Q: What does r2SCAN+rVV10 give for Gd4Po3S4 (C2/m)?
A: The principal EFG component Vzz at the Gd site is 6.84 ×10²¹ V/m², the EFG asymmetry parameter η at the Gd site is 0.58, the magnitude of the Gd quadrupole coupling constant is 210 MHz and the highest nuclear quadrupole resonance frequency of gadolinium is 111 MHz.

Q: What does r²SCAN give for La3Fe4Si4 (I-43m)?
A: The electron occupation of the 3p subshell per silicon atom is 3.0 and the centroid of the occupied Si 3p PDOS (EF = 0) is -2.74 eV.

Task: estimate the r2SCAN+U result for Cs2UI2Cl4 (I4/mmm).
Answer: volume per atom 40.0 Å3/atom

Q: What does r2SCAN+rVV10 give for Ba2In3Bi2 (C2/m)?
A: The total DOS at the Fermi energy calculated with SOC is 0.41 per eV per atom.

Task: estimate the r2SCAN+rVV10 result for C17H18N2O (P-1).
Answer: hole mass 15° off [110] 2.1 m₀, hole mass 21° off [1−10] 5.2 m₀ and hole mass 20° off [01−1] 13 m₀

Task: estimate the r2SCAN+rVV10 result for KCuHfTe2S (Cmcm).
Answer: principal EFG component Vzz at the Te site 7.91 ×10²¹ V/m², EFG asymmetry parameter η at the Te site 0.80, principal EFG component Vzz at the S site -3.38 ×10²¹ V/m², EFG asymmetry parameter η at the S site 0.69, magnitude of the S quadrupole coupling constant 5.68 MHz and highest nuclear quadrupole resonance frequency of sulfur 3.06 MHz

Q: What does r²SCAN give for Mn2NiAl (F-43m)?
A: The μ_Ni is 0.23 μB.

Task: estimate the r²SCAN result for Gd2HgPb3 (Cmmm).
Answer: volume per atom 27.6 Å3/atom